compound, symmetry, system, functional, remark, result
PtCu2Al, F-43m, -, r2SCAN, -, volume per atom 13 Å³ per atom
TaW3S2Se6, Pm, "neutral antisite selenium on the tungsten sublattice (site 2 of 3), supercell of 24 atoms", HSE06, -, density of states within about 0.4 eV of the Fermi energy 0.111 states/eV per atom
ZrTiCo2Ni12, I4/mmm, -, r2SCAN, -, atomic orbital magnetic moment (most magnetic element) 0.075 μ_B; mixing enthalpy with respect to P4/mmm TiCoNi6 and P4/mmm ZrCoNi6 3.565 meV/atom; Poisson's ratio (Voigt–Reuss–Hill average) 0.316; polycrystalline longitudinal sound velocity 6.003 km/s; shear sound speed (polycrystalline) 3.112 km/s; Debye characteristic temperature from elastic data 460.4 K
FeCoSb4, P2/m, "neutral antisite iron on the antimony sublattice (next to 2 Co and 1 Fe), supercell of 24 atoms", PBEsol, -, density of states within about 0.4 eV of the Fermi energy 0.650 states/eV per atom; spin polarization ratio near the Fermi energy -7.32 %; total spin magnetic moment of the cell 5.385 μ_B; largest on-site spin moment 2.851 μ_B
C1b MnRhSb (110), -, slab thickness = 10.6 Å, vdW-DF2, -, net magnetization 1.2 μB per atom
GeSi8C3, Pmm2, "neutral carbon monovacancy (next to 2 C), 48 atoms per supercell, pure elements as reference", PBEsol, doubtful, E_f 1.2 eV
Zr4PtSi (101), P4/mcc, slab thickness = 8.3 Å, PBEsol, -, density of states within about 0.2 eV of the Fermi energy 1.032 states/eV per atom
six-layer hexagonal barium ruthenate, -, "substitutional antimony impurity at the ruthenium site (site 2 of 2), site fraction 1/6", r2SCAN, -, lattice constant a 5.753 Å; lattice constant c 14.13 Å; average bond length at the dopant site (6 nearest neighbors) 1.989 Å; relative change in volume per atom 2.289 %
zinc metatitanate (100), P-1, slab thickness = 9.9 Å, TM, doubtful: it includes the strain energy of another functional's geometry, surface energy σ 0.6 J/m2
Zr6FeAs2, P31m, -, mBEEF, -, density of states within about 0.4 eV of the Fermi energy 0.896 states/eV per atom
Li3SbNi2O6 (010), C2/m, slab thickness = 4.5 Å, HSE06, -, ionization potential 6.0 eV
WCo (11-20), R-3m, slab thickness = 5.4 Å, PBEsol+SOC, doubtful, electron work function 4.3 eV
TlMnVCl6, P312, -, PBEsol, without LO-TO splitting, highest optical phonon frequency at Γ 306 cm-1
Hf4ZrC2N3, I4mm, "neutral zirconium monovacancy, supercell of 50 atoms", HISS, -, density of states within about 0.4 eV of the Fermi energy 0.187 states/eV per atom
Co3Ag3Cu (11-20), R3m, slab thickness = 5.3 Å, r2SCAN, -, surface energy σ 1.3 J/m2
MnZn2WO6, R3, -, vdW-DF, not the ground state, calculated largest energy gap near the Fermi level 0.912 eV; calculated occupied-unoccupied gap 0.912 eV